Calculations on the band of the skeletal bend at CH bonded to two C and Ru (mixed with the antisymmetric Ru-C stretch of CH bonded to two C and Ru; the lower in wavenumber of 2 such; 2 modes per cell) at the reacting site before the step O-Ru(C5H5)* + H2O + H2O → O-Ru(OH)* + CpH + H2O (earlier: RuCp2 binds at O-H and loses Cp as CpH) on (101) surface of α-cristobalite SiO2 with 4.9 Q³ silanols/nm² (1.6 nm² cell) with r2SCAN+rVV10 (remark: such values missed their lab check in r2SCAN+rVV10) yield a harmonic freq. (intensity-weighted avg.) of 583 cm-1 and a harmonic wavenumber ν̃ of the deuterated analogue (D instead of H) of 518 cm-1.